Computed values

## 1T-platinum diselenide (space group #164), chromium at the platinum position, 1 out of 9
PET-OMat-S (machine-learned potential) results
remark: doubtful: it includes the strain energy of another functional's geometry
substitution energy E$_{sub}$: 0.12 eV